According to r2SCAN, TiCo2Al in Fm-3m (fixed TiAg2Al cell) (remark: doubtful) has a DOS within ~0.2 eV of EF of 1.095 states/eV per atom, an average vF of 2.461 10⁵ m/s, a spin polarization around the Fermi energy of -42.92 % and a largest atomic spin magnetic moment of 1.589 μB.
At the vdW-DF3-opt1 level, Zr3AgAl3Si2 in P-62m shows a DOS within ~0.2 eV of EF of 0.648 states/eV per atom.
According to HSE06, SrScGa2 in Amm2 has a DOS within ~0.2 eV of EF of 0.465 states/eV per atom and an average vF of 4.698 10⁵ m/s.
According to rVV10, MgTi4InN2 in P-6m2 has a DOS within ~0.2 eV of EF of 0.603 states/eV per atom.
At the r2SCAN level, L12 VRh3 (-0.75% strain applied along the [111] axis) shows a DOS within ~0.2 eV of EF of 0.550 states/eV per atom, an average vF of 5.141 10⁵ m/s, an E_strained − E_unstrained of 1.212 meV per atom and a uniaxial tensile stress (negative in compression) of -3.881 GPa.
According to PBEsol, HfTaAl2 in Cmmm has a DOS within ~0.2 eV of EF of 0.571 states/eV per atom, an average vF of 4.933 10⁵ m/s, a VRH shear modulus G of 69.66 GPa, a VRH Young's modulus of 179.4 GPa, a ν (Hill average) of 0.288 and a polycrystalline longitudinal elastic wave velocity vl of 4.845 km/s.
According to LAK, WN in Pm-3m (+2% biaxial strain in the (001) plane) has a DOS within ~0.2 eV of EF of 0.247 states/eV per atom, an E_strained − E_unstrained of 22.73 meV per atom and an average of the two in-plane principal stresses (tension taken as positive) of 15.35 GPa.
According to r2SCAN+D3(BJ), Y2ZrN3 in P-3m1 (P = 16 GPa) has a DOS within ~0.2 eV of EF of 0.170 states/eV per atom.
According to PBEsol, D022 VNi3 in I4/mmm has a DOS within ~0.2 eV of EF of 0.662 states/eV per atom, an average vF of 2.736 10⁵ m/s, a direction-averaged Drude plasma frequency of 3.850 eV, an in-plane Drude plasma frequency of 3.858 eV, a Drude plasma energy ħω_p along the c axis of 3.834 eV and a direction-averaged resistivity scaling figure of merit (ρ0λ) of 11.84 10⁻¹⁶ Ω m².
According to HSE12s, Zn2Sb in P63/mmc has a DOS within ~0.2 eV of EF of 0.378 states/eV per atom.
According to TM, epsilon-Cu3Sn in Pmmn (-1.2% (010) biaxial strain) has a DOS within ~0.2 eV of EF of 0.261 states/eV per atom.
According to HISS, Sc2AuIn in P4/mmm (P = 0.5 GPa) has a DOS within ~0.2 eV of EF of 0.356 states/eV per atom.
According to HSE06, ZrWNb2N4 in P3m1 has a DOS within ~0.2 eV of EF of 0.320 states/eV per atom.
At the TM level, YLaAl2Si2 in P-3m1 (on the lattice of CaLaAl2Si2) shows a DOS within ~0.2 eV of EF of 0.279 states/eV per atom.
According to r2SCAN, VIr3 in Pm-3m (P = 9 GPa) has a DOS within ~0.2 eV of EF of 0.467 states/eV per atom and an average vF of 5.345 10⁵ m/s.
At the HSE06 level, NbPtAl2 in P4/mmm shows a DOS within ~0.2 eV of EF of 0.351 states/eV per atom and an average vF of 5.388 10⁵ m/s.